Compound  System  Functional  Remark  Minimum energy thermochemically required for the reaction at 0 K [eV]
gas-phase dissociative electron attachment e⁻ + Al(OiPr)3 → Al(OiPr)2 + OiPr⁻  -  B2GP-PLYP-D3(BJ)//ωB97X-D3(BJ)  not checked against measurements  3.26
gas-phase ion-pair formation e⁻ + W(iPr)F5 → W(iPr)F4⁺ + F⁻ + e⁻  -  ωB97M-V//ωB97X-D3(BJ)  not checked against measurements  8.98
gas-phase dissociative electron attachment e⁻ + SiMe2Ph → SiMePh⁻ + CH3  -  PBE0-D3(BJ)//ωB97X-D3(BJ)  not checked against measurements  1.79
appearance of Br⁺ from gaseous ScBr3 under electron impact (co-products: ScBr2 + 2 e⁻)  -  ωB97M-V//ωB97X-D3(BJ)  not checked against measurements; unsure, as CCSD(T) disagrees  15.95
gas-phase ion-pair formation e⁻ + Ni(C2Me2)(CO)3 → Ni(CO)3⁻ + MeC≡CMe⁺ + e⁻  C2Me2: 2-butyne  B2GP-PLYP-D3(BJ)//ωB97X-D3(BJ)  not checked against measurements; the double hybrid and the other functionals disagree; spin-contaminated  9.51
gas-phase dissociative electron attachment e⁻ + TeMe(SiH3) → TeMe⁻ + SiH3  -  CCSD(T)//ωB97X-D3(BJ)  not checked against measurements  0.89
the gas-phase ion-pair formation e⁻ + GeCl3(OPh) → GeCl3⁻ + OPh⁺ + e⁻  -  PBE0-D3(BJ)//ωB97X-D3(BJ)  not checked against measurements  7.64
gas-phase negative ion formation via e⁻ + Mo(CF3)Cl5 → Mo(CF3)Cl4⁻ + Cl  -  ωB97M-V//ωB97X-D3(BJ)  not checked against measurements; far from the other functionals  -3.18
gas-phase ion-pair dissociation e⁻ + SiCl3Br → SiCl2Br⁺ + Cl⁻ + e⁻  -  B2GP-PLYP-D3(BJ)//ωB97X-D3(BJ)  not checked against measurements  8.76
gas-phase ion-pair formation e⁻ + BMe(OH2) → B(OH2)⁻ (as loosely held pieces) + CH3⁺ + e⁻  -  CCSD(T)//ωB97X-D3(BJ)  not checked against measurements  8.02
appearance of Cl⁺ from gaseous SF5Cl under electron impact (co-products: SF5 + 2 e⁻)  -  r2SCAN-D4//ωB97X-D3(BJ)  not checked against measurements  15.36
appearance of H⁺ from gaseous P(O)H2 under electron impact (co-products: P(O)H + 2 e⁻)  -  B2GP-PLYP-D3(BJ)//ωB97X-D3(BJ)  not checked against measurements  15.62